At the r2SCAN level, ordered Hf$_{0.3}$Ti$_{0.7}$O$_{2}$(101) surface (space group P2$_{1}$/c) shows a surface energy per unit area of 1.19 J/m2. At the r2SCAN+rVV10 level, the lithium carbide Li$_{4}$C$_{3}$ (space group C2/m) shows an atomic volume of 9.7 Å³/atom. According to r2SCAN, Zr$_{3}$C$_{2}$Cl$_{2}$ (space group P6$_{3}$/mmc) has a net spin moment of 0.00 μB/atom. According to r2SCAN, NaBa$_{4}$Be$_{2}$Zr$_{2}$B$_{6}$O$_{18}$Cl$_{3}$ (space group P4$_{2}$nm) has a ρ$_{calc}$ of 3.83 g/cc, an energy relative to competing phases of 90 meV atom⁻¹ and a cohesive energy of 6.28 eV atom⁻¹. According to r2SCAN+rVV10, the strontium zinc antimonide SrZnSb$_{2}$ (space group Pnma) has a shear modulus G of 24 GPa and a modulus of elasticity of 60 GPa. According to r2SCAN+rVV10, ZnBeTe2 (space group I-42d) has a shear modulus G of 33 GPa and a modulus of elasticity of 83 GPa. At the HSE06 level, Zn$_{3}$InPS$_{3}$ (space group R3m) shows a calculated lowest direct bandgap of 2.38 eV and a calculated E$_{g}$ (with SOC) of 2.37 eV. At the r2SCAN level, the (001) facet of silver copper scandium selenide AgCu$_{2}$Sc$_{3}$Se$_{6}$ (space group C2/m) (remark: may be polar) shows a surface energy per unit area of 0.44 J/m2. At the r2SCAN+rVV10 level, the iron aluminum germanide Fe$_{2}$AlGe$_{2}$ (space group P3m1) shows a calculated energy gap of 0.00 eV. According to r2SCAN, TaCoNiB2 (space group I-4m2, tetragonal) has a ρ$_{calc}$ of 11.19 g/cc, a cohesive energy of 6.47 eV atom⁻¹ and a total DOS at the Fermi energy of 0.382 per eV per atom. At the r2SCAN level, the (021) surface of LaMnB4 (space group Cmmm) shows a surface energy per unit area of 1.74 J/m2. According to r2SCAN with the gap of HSE06, with independent particles, scheelite-type HfSiO$_{4}$ has a largest principal refractive index in the long-wavelength limit of 1.94 and a single-oscillator energy E$_{0}$ of 12.2 eV.